First-principles data

ZnBe2S3 (Cmc21) | AMSET (r²SCAN's bands fitted to HSE06's, with spin-orbit coupling) | relative contribution of polar optical phonons to hole scattering in the pure crystal at 300 K: 89 %